r2SCAN meta-GGA gives Cd8Sr3Ge4(101) (I4/mmm) (terminated by a half layer of Sr, with Cd and Cd beneath) a mean tensile surface stress (τ_11 + τ_22)/2 of 0.6 N/m.